{"formula": "V-Pd compound V5Pd", "sg": "C2/m", "case": "(100) surface plane, t_film = 13.3 Å", "xc": "r2SCAN meta-GGA", "mean distance to the nearest neighbour [Å]": 2.473, "distance between the film's outermost nuclei [Å]": 11.89, "shortest distance between two atoms [Å]": 2.189}
{"formula": "YGaI", "sg": "P-3m1", "case": "sheet, 1 layer", "xc": "r2SCAN+D3(BJ)", "mean distance to the nearest neighbour [Å]": 2.850, "height between the outermost atoms [Å]": 8.033, "lattice constant a [Å]": 4.159}
{"formula": "lanthanum scandium nickel silicide LaScNi2Si2", "sg": "P-3m1", "case": "(11-20) surface plane, t_film = 6.2 Å", "xc": "r2SCAN meta-GGA", "mean distance to the nearest neighbour [Å]": 2.516, "distance between the film's outermost nuclei [Å]": 4.306, "shortest distance between two atoms [Å]": 2.305}
{"formula": "Ce2Ru2Al", "case": "(010) film, about 10 Å thick, with La for the outermost Ce", "xc": "GGA-PBEsol", "mean distance to the nearest neighbour [Å]": 2.553, "height between the outermost atoms [Å]": 8.737, "distance from a replaced site to the nearest atom of the rest of the film [Å]": 2.604}
{"formula": "Pd2AsTe", "sg": "P-6m2", "case": "(11-20) surface plane, t_film = 6.0 Å", "xc": "r2SCAN meta-GGA", "mean distance to the nearest neighbour [Å]": 2.548, "distance between the film's outermost nuclei [Å]": 4.249, "shortest distance between two atoms [Å]": 2.471}
{"formula": "V-W compound VW", "sg": "P4/nmm", "case": "(110) surface plane, t_film = 8.7 Å", "xc": "r2SCAN meta-GGA", "mean distance to the nearest neighbour [Å]": 2.572, "distance between the film's outermost nuclei [Å]": 6.457, "shortest distance between two atoms [Å]": 2.547}
{"formula": "FeCo4", "sg": "P-3m1", "case": "(10-11) surface, 8.5 Å film", "xc": "GGA-PBEsol", "mean distance to the nearest neighbour [Å]": 2.392, "distance between the film's outermost nuclei [Å]": 7.742, "shortest distance between two atoms [Å]": 2.329}
{"formula": "β-diniobium carbide", "sg": "P-31m", "case": "(11-20) surface plane, t_film = 5.4 Å", "xc": "r2SCAN meta-GGA", "mean distance to the nearest neighbour [Å]": 2.113, "distance between the film's outermost nuclei [Å]": 3.970, "shortest distance between two atoms [Å]": 2.056}
{"formula": "V2IrC", "sg": "P63/mmc", "case": "(11-20) surface, 7.1 Å film", "xc": "r2SCAN meta-GGA", "mean distance to the nearest neighbour [Å]": 2.107, "distance between the film's outermost nuclei [Å]": 5.925, "shortest distance between two atoms [Å]": 1.962}
{"formula": "Na3LiWO5", "sg": "P-1", "case": "(100) surface, 10.4 Å film", "xc": "HSE06 hybrid DFT", "mean distance to the nearest neighbour [Å]": 1.984, "distance between the film's outermost nuclei [Å]": 10.39, "shortest distance between two atoms [Å]": 1.801}
{"formula": "Mg-Sc-Al compound Mg4Sc5Al", "sg": "P4/mmm", "case": "(110) surface plane, t_film = 7.4 Å", "xc": "r2SCAN meta-GGA", "mean distance to the nearest neighbour [Å]": 3.008, "distance between the film's outermost nuclei [Å]": 5.078, "shortest distance between two atoms [Å]": 2.871}
{"formula": "lutetium copper cobalt phosphide LuCuCoP2", "sg": "I-4m2", "case": "(100) surface plane, t_film = 7.5 Å", "xc": "r2SCAN meta-GGA", "mean distance to the nearest neighbour [Å]": 2.324, "distance between the film's outermost nuclei [Å]": 6.030, "shortest distance between two atoms [Å]": 2.150}